First-principles data

compound  symmetry  case  functional  result
LaCuSnSe$_3$  P2$_1$/m, no. 11  -  HSE06  calculated min. direct gap 1.77 eV; calculated band-gap energy (incl. SOC) 1.47 eV; calculated spin-orbit-corrected direct band-gap energy 1.75 eV
BaPtZnIn$_2$  P4/nmm, no. 129  -  r2SCAN  Ba-5d N(E$_F$) per eV per Ba atom 0.74; Pt-5d N(E$_F$) per eV per Pt atom 0.28; Zn-3d N(E$_F$) per eV per Zn atom 0.011; In-5s N(E$_F$) per eV per In atom 0.055; In-5p N(E$_F$) per eV per In atom 0.77
CsMo$_2$O$_3$(PO$_4$)$_2$  P2$_1$/c, no. 14  -  r2SCAN+U  average Bader volume per Cs atom 36.3 Å³; average Bader volume per Mo atom 9.8 Å³; average Bader volume per P atom 2.8 Å³; average Bader volume per O atom 16.6 Å³
LaYBi  Cmcm, no. 63  -  r2SCAN+rVV10  magnetic moment on the lanthanum atom 0.16 Bohr magnetons; magnetic moment on the yttrium atom 0.32 Bohr magnetons
orthorhombic C5H9DyN2O8  C222_1  -  r2SCAN+rVV10  m$_e$* (DOS) 9.0 m_e; conduction-band effective DOS at 300 K 6.8e+20 per cm³; energy offset of the second conduction band from the first 0.01 eV; hole mass 6.3 m_e; m*$_{DOS}$,h 6.9 m_e; effective density of states at the valence band edge at 300 K 4.5e+20 per cm³
Na$_2$AgCeCl$_8$  P$\bar{1}$, no. 2  -  r2SCAN+rVV10  average silver spin moment with its induced spin polarisation included 1 Bohr magnetons
tetragonal RuNa$_2$F$_6$  #136  -  HSE06  calculated bandgap 2.7 eV
LaIrAs$_2$  Cmcm, no. 63  -  r2SCAN  elastic modulus c$_{44}$ 36.9 GPa; elastic modulus c$_{55}$ 41.6 GPa; elastic modulus c$_{66}$ 52.0 GPa
CsMnNpS$_3$  P2$_1$/m, no. 11  Mössbauer hyperfine parameters of 237Np  r2SCAN+rVV10  isomer shift (IS) at the Np site relative to NpAl$_2$ 19 mm/s
CaRuCu  Imma, no. 74  -  r2SCAN  interband part of Im ε(ω) at a photon energy of 0.5 eV 13; interband part of Im ε(ω) at a photon energy of 0.75 eV 21; interband part of Im ε(ω) at a photon energy of 1 eV 24; interband part of Im ε(ω) at a photon energy of 1.25 eV 33; interband part of Im ε(ω) at a photon energy of 1.5 eV 30; interband part of Im ε(ω) at a photon energy of 2 eV 21
BaPdSi$_2$  Cmcm, no. 63  -  r2SCAN  ρ × λ (worst axis) 40.3 ×10⁻¹⁶ Ω m²
monoclinic UPm$_2$Cs$_2$S$_6$  #12  -  r2SCAN+rVV10  average partial charge on cesium by Bader partitioning 0.82 e; average partial charge on promethium by Bader partitioning 1.95 e; average partial charge on uranium by Bader partitioning 2.14 e; average partial charge on sulfur by Bader partitioning -1.28 e